Computed values

| Formula | Space group | System | Theory | Remark | Result |
|---|---|---|---|---|---|
| F2 O6 P2 Pb1 | P-3, trigonal | - | rev-vdW-DF2 | - | electron effective mass 1.20 m_e |
| LaPtCuIn2 | P4/nmm | - | PET-OMat-S (machine-learned potential) | without LO-TO splitting | highest zone-center phonon 185 cm-1 |
| Ag1 La5 S8 | I-4, tetragonal | +1.6% (100) biaxial strain, out-of-plane dimension fixed | DFT (r2SCAN) | - | energy relative to the unstrained cell 5.398 meV/atom; mean in-plane stress, positive in tension 2.241 GPa |
| strontium cobalt tungstate (Sr2CoWO6) | Fm-3m, cubic | lattice parameters set to Ba2CoWO6 values | DFT (r2SCAN) | - | mean distance to the nearest neighbour 2.142 Å; mean distance from the Sr site to its 12 nearest neighbours 2.861 Å |
| Ba2 Ga1 Mg6 Si2 | Cm, monoclinic | - | DFT-PBEsol | - | computed band gap 0.00 eV |
| Na2SnCl4 | Cmmm | - | DFT-PBEsol | doubtful | electron effective mass 0.67 m_e |
| Ruddlesden-Popper distrontium titanate | - | - | DSH | - | computed smallest direct gap 5.000 eV |
| Nb3 Pt8 V1 | Immm, orthorhombic | - | DFT-PBEsol | - | volume 15.6 Å³/atom |
| fcc Ar | Fm-3m | at 8 GPa | r2SCAN+D3(BJ) | doubtful | hole mass (harmonic mean over directions) 1.339 m_e |
| Mn1 Mo1 Ni2 Ti4 | P4/mmm, tetragonal | - | hybrid DFT (HSE06) | - | formation energy -0.12 eV/atom |
| Rh2O3(II)-type indium sesquioxide | - | under +1.2% shear between [001] and [010] | DFT (LDA) | - | energy relative to the unstrained cell 0.321 meV/atom; shear stress 0.701 GPa |
| Au2 Hf1 Rb2 Te4 | C2/m, monoclinic | - | PET-OMat-S (machine-learned potential) | without LO-TO splitting | highest zone-center phonon 135 cm-1 |
| Ag2 Al1 Cu2 Ga2 In1 Se4 Te4 | C2, monoclinic | +2% (100) biaxial strain, out-of-plane dimension fixed | CHGNet 0.3.0 (machine-learned potential) | - | energy relative to the unstrained cell 6.150 meV/atom; mean in-plane stress, positive in tension 1.666 GPa |
| Al1 In2 N2 Sb1 | P-3m1, trigonal | - | hybrid DFT (HSE06) | - | volume 15.4 Å³/atom |
| Be1 Fe2 Si1 | P4/mmm, tetragonal | - | PBEsol+DMFT | - | largest lasting moment of a d shell in the paramagnet 0.358 μB; largest instantaneous moment of a d shell 1.646 μB; mass enhancement of the quasiparticles 1.514 |
| Al2 S1 Te2 | Imm2, orthorhombic | - | DFT-PBEsol | - | volume 28.4 Å³/atom |
| Cs2 Fe1 Se2 | Ibam, orthorhombic | - | DFT (r2SCAN) | - | magnetic moment 0.80 μB/atom |
| As1 In6 Sb5 | Pmm2, orthorhombic | lattice parameters set to Ga6AsSb5 values | hybrid DFT (HSE06) | - | computed smallest direct gap 1.089 eV |
| C1 Ge3 Sn2 | Cm, monoclinic | - | AM05 | - | density of states within about 0.2 eV of the Fermi level 0.058 states/eV per atom |
| In1 Sb1 Te2 | P4/mmm, tetragonal | - | DFT-PBEsol | doubtful: the k-mesh, or the interpolation on it, may be too coarse | shear modulus (Hill average) 14.38 GPa; Young's modulus (Hill average) 39.51 GPa; elastic constant C11 65.28 GPa; elastic constant C13 30.75 GPa; elastic constant C33 98.52 GPa |
| trilithium nitride (Li3N) | P6/mmm, hexagonal | (0001) in-plane biaxial strain of +2.4% | DFT-PBEsol | without LO-TO splitting | highest zone-center phonon 698 cm-1 |
| Zr2Al2C3 | C2/m | - | WC | - | density of states within about 0.2 eV of the Fermi level 0.327 states/eV per atom |
| Ta5W3N6 | C2/m | - | DFT-PBEsol | without LO-TO splitting | highest zone-center phonon 698 cm-1 |
| Cd4 Mg1 S3 Se2 | R3m, rhombohedral | - | hybrid DFT (HSE06) | - | volume 26.3 Å³/atom |